Calculated properties

Crystal & Symmetry & Functional & Remark & Result \\
\hline
GdGaO3 & Pnma & DFT-r2SCAN & - & in-plane strain for the best simple epitaxial match to the germanium (001) substrate 5.4 % \\
Sn(100)/Ta2O5(100) (B-type pentoxide structure) & - & r2SCAN+rVV10 & this method failed a lab check: a work of adhesion's change between two substrates & work of interfacial separation per unit area 0.470 J m⁻²; effective work of adhesion min(W_sep, 2γ_metal) 0.469 J m⁻²; contact angle θ 102 deg \\
Pmmn Cu3Sn(100) on Pnma PbCl2(001) & - & r2SCAN+rVV10 & - & d_min (film–substrate) 2.35 Å; interface dipole 0.348 eV \\
Nb3Al2C(110) (P4_132) deposited on Bi(01-12) (R-3m) & - & r2SCAN+rVV10 & - & interface separation energy 1.76 J m⁻²; d_min (film–substrate) 2.74 Å; work function of the film minus that of the substrate -0.104 eV \\